| compound | case | theory | remark | result |
|---|---|---|---|---|
| Si2Cl6* → SiCl2SiCl3* + Cl* step on Ni-terminated δ-Ni2Si(100), indexed with b < a < c, at an Si precoverage of 13.4 nm⁻² | in-plane cell area 1.05 nm² | r2SCAN+rVV10//rev-vdW-DF2 | the same calculation in rev-vdW-DF2 missed its lab check on clean surfaces' barriers; the saddle is mainly another motion than the bond's breaking | activation energy (E_a) relative to the adsorbed reactant state 0.52 eV; E_a,app (from the gas-phase reactant) -0.09 eV |
| formation of HCOO* and H* from HCOOH* on the Mo(321) slab with Cp preadsorbed at a surface density of 2.4 nm⁻² | in-plane cell area 1.67 nm² | r2SCAN+rVV10//rev-vdW-DF2 | the same calculation in rev-vdW-DF2 missed its lab check on clean surfaces' barriers; the layer has a lower arrangement that the search missed | activation energy (E_a) relative to the adsorbed reactant state 0.27 eV; reverse E_a relative to isolated adsorbed products 1.70 eV |
| CCHCHCHCCHCHC* → CHCHCHC* + CCHCHC* on Rh(111) precovered with 6.0 O atoms/nm² | in-plane cell area 1.01 nm² | rev-vdW-DF2 | this method missed its lab check on clean surfaces' barriers; the layer rearranges into a higher form than its reference, and a lower one may exist | activation energy (E_a) relative to the adsorbed reactant state 1.16 eV |
| cyclo[CH2CH2CH2CH2CH]* → cyclo[CH2CH2CH2CHCH]* + H* on the Al/Cu-terminated η2-CuAl(001) surface (axes b < c < a) | - | RPBE//rev-vdW-DF2 | - | activation energy (E_a) relative to the adsorbed reactant state 1.14 eV |
| elementary step CH3CH2I* → C2H5* + I* on the Ru(0001) surface precovered by 1.9 chd nm⁻² | 1.59 nm² cell, chd: 1,3-cyclohexadiene | r2SCAN+rVV10//rev-vdW-DF2 | the same calculation in rev-vdW-DF2 missed its lab check on clean surfaces' barriers; further bonds break past the saddle | activation energy (E_a) relative to the adsorbed reactant state 0.17 eV; reverse E_a relative to isolated adsorbed products 1.85 eV |
| reaction Al(iPr-amd)(C2H5)2* → Al(iPr-amd)(C2H5)* + C2H5* on Al/Cu-terminated θ-CuAl2(101) | iPr-amd: N,N'-diisopropylacetamidinate | rev-vdW-DF2 | this method missed its lab check | activation energy (E_a) relative to the adsorbed reactant state 0.37 eV; E_a,app (from the gas-phase reactant) -0.70 eV |
| SiCl2OCH(CH3)2(ads) → SiClOCH(CH3)2(ads) + Cl(ads) on Ti5Si3(0001) with mixed Si/Ti termination | - | r2SCAN+rVV10//rev-vdW-DF2 | the same calculation in rev-vdW-DF2 missed its lab check; run without spin, with rev-vdW-DF2's change with spin added; the program warned about an electronic state; further bonds break past the saddle | activation energy (E_a) relative to the adsorbed reactant state 0.92 eV |
| SiH3CH3* → SiH2CH3* + H* over Si-terminated Mo3Si(110) in the presence of 3.7 N(CH3)2 per nm² | in-plane cell area 1.35 nm² | rev-vdW-DF2 | this method missed its lab check on clean surfaces' barriers; the layer rearranges into a higher form than its reference, and a lower one may exist; the search may have missed a lower arrangement of the layer | activation energy (E_a) relative to the adsorbed reactant state 0.43 eV; reverse E_a relative to isolated adsorbed products 0.42 eV; E_a,app (from the gas-phase reactant) -0.61 eV; change in transition-state energy from the clean surface, with both energies relative to the gas 0.51 eV |
| SiH3Cl* → SiH3* + Cl* step on Ni/Si-terminated NiSi(111) carrying 1.3 preadsorbed N,N'-diisopropylacetamidinate (iPr-amd) ligands per nm² | 1.54 nm² cell, iPr-amd: N,N'-diisopropylacetamidinate | rev-vdW-DF2 | this method missed its lab check on clean surfaces' barriers; an adsorbed state may be short-lived; only an estimate, as no saddle converged | activation energy (E_a) relative to the adsorbed reactant state 0.20 eV |
| the reaction SiH3N(CH3)2* → SiH2N(CH3)2* + H* on Si-terminated tetragonal MoSi2(112) precovered with 5.6 I per nm² | 1.24 nm² cell | RPBE//rev-vdW-DF2 | the surface itself rearranges; the layer rearranges into a higher form than its reference, and a lower one may exist; the search may have missed a lower arrangement of the layer; the reactant is unbound in this method, so this means little | activation energy (E_a) relative to the adsorbed reactant state 0.49 eV |
| the reaction COOH* → CO2* + H* on Al-terminated NiAl(100) | - | optB88-vdW//rev-vdW-DF2 | the same calculation in rev-vdW-DF2 missed its lab check | activation energy (E_a) relative to the adsorbed reactant state 0.76 eV |
| elementary step SiH2Cl2* → SiH2Cl* + Cl* on CoSi2(111) (Si termination) with 1,4-diisopropyl-1,4-diazabutadiene pre-adsorbed at 0.7 per nm² | 1.49 nm² cell, iPr-dad: 1,4-diisopropyl-1,4-diazabutadiene | r2SCAN+rVV10//rev-vdW-DF2 | the same calculation in rev-vdW-DF2 missed its lab check on clean surfaces' barriers | activation energy (E_a) relative to the adsorbed reactant state 0.66 eV; reverse E_a relative to isolated adsorbed products 1.72 eV; E_a,app (from the gas-phase reactant) 0.22 eV |
| reaction Hf(CH3)2Cp2* → Hf(CH3)Cp2* + CH3* on Hf/N-terminated HfN(100) | - | RPBE//rev-vdW-DF2 | an adsorbed state has a lower form, perhaps behind a barrier; the reactant is unbound in this method, so this means little | activation energy (E_a) relative to the adsorbed reactant state 1.13 eV |
| reaction Al(C2H5)(Cp)* → Al(C2H5)* + (Cp)* on Al-terminated Ni2Al3(10-11) | - | rev-vdW-DF2 | this method missed its lab check; an adsorbate's ring lies on the surface, and has nearly left its metal; the saddle has no imaginary mode on a rigid slab | activation energy (E_a) relative to the adsorbed reactant state 0.01 eV |
| reaction Al(CH3CH(CH2)CH3)3* → Al(CH3CH(CH2)CH3)2* + CH3CH(CH2)CH3* on Al-terminated RuAl(100) precovered with 1.9 (EtCp) per nm² | in-plane cell area 1.61 nm² | optB88-vdW//rev-vdW-DF2 | the same calculation in rev-vdW-DF2 missed its lab check on clean surfaces' barriers; the layer rearranges into a lower form than its reference; counts from the reactant's rearranged layer; the top may be too high, as its layer is in a higher form than the reactant's; the search may have missed a lower arrangement of the layer | activation energy (E_a) relative to the adsorbed reactant state 0.68 eV |
| Ta(NH2)(HI)I4* decomposition to Ta(NH2)I4* and HI* over the N-terminated (10-11) facet of epsilon-TaN | - | rev-vdW-DF2 | this method missed its lab check; further bonds break past the saddle | activation energy (E_a) relative to the adsorbed reactant state 0.26 eV |
| CCHCHCHCO* dissociation into CHCHCHC* and CO* on Pt(111) | - | r2SCAN+rVV10//rev-vdW-DF2 | the same calculation in rev-vdW-DF2 missed its lab check | activation energy (E_a) relative to the adsorbed reactant state 0.68 eV |
| TaF5* → TaF4* + F* over Si-terminated TaSi2(10-12) in the presence of 3.9 N(CH3)2 per nm² | in-plane cell area 1.53 nm² | optB88-vdW//rev-vdW-DF2 | the same calculation in rev-vdW-DF2 missed its lab check on clean surfaces' barriers; the layer rearranges into a higher form than its reference, and a lower one may exist | activation energy (E_a) relative to the adsorbed reactant state 1.16 eV; E_a,app (from the gas-phase reactant) 0.69 eV |
| elementary step CH3OH* → CH2OH* + H* on EtCp-covered Ir(111) (1.9 EtCp nm⁻²) | in-plane cell area 1.61 nm² | optB88-vdW//rev-vdW-DF2 | the same calculation in rev-vdW-DF2 missed its lab check on clean surfaces' barriers | activation energy (E_a) relative to the adsorbed reactant state 0.81 eV; reverse E_a relative to isolated adsorbed products 0.76 eV |
| dissociation of adsorbed Al(CH3)2Cl into adsorbed Al(CH3)Cl and CH3 on mixed Al/Sc-terminated Al3Sc(111) precovered with 16.4 aluminum atoms per nm² | in-plane cell area 1.16 nm² | optB88-vdW//rev-vdW-DF2 | the same calculation in rev-vdW-DF2 missed its lab check on clean surfaces' barriers; the surface itself rearranges; an adsorbed state may be short-lived; the saddle has no imaginary mode on a rigid slab | activation energy (E_a) relative to the adsorbed reactant state 0.23 eV |
| reaction H2* → 2 H* on Ru/Si-terminated CsCl-type RuSi(110) precovered with 8.2 Cl per nm² | in-plane cell area 0.97 nm² | r2SCAN+rVV10//rev-vdW-DF2 | the same calculation in rev-vdW-DF2 missed its lab check on clean surfaces' barriers; the layer rearranges into a higher form than its reference, and a lower one may exist; the layer has a lower arrangement that the search missed; the surface itself rearranges; the search may have missed a lower arrangement of the layer | activation energy (E_a) relative to the adsorbed reactant state 0.68 eV |
| cyclo[C(CH3)(SiI3)CHCHCHCH]* → (MeCp)* + SiI3* on the Si-terminated ZrSi2(021) surface (axes c < a < b) | - | r2SCAN+rVV10//rev-vdW-DF2 | the same calculation in rev-vdW-DF2 missed its lab check | activation energy (E_a) relative to the adsorbed reactant state 1.27 eV; E_a,app (from the gas-phase reactant) -0.13 eV |